Calculations on interstitial H in IrGa3 [P42/mnm] with r2SCAN (remark: may include the filling of a band) yield a binding energy of a single interstitial H atom of -0.13 eV.
With r2SCAN+rVV10, we obtain for a hydrogen interstitial defect in Pt2Bi5 [C2/c] a binding energy of a single interstitial H atom of -0.35 eV, an effective volume of one added hydrogen atom of 5.0 Å3 and a change in total magnetization of the cell upon insertion of one H atom of 0.00 μ_B.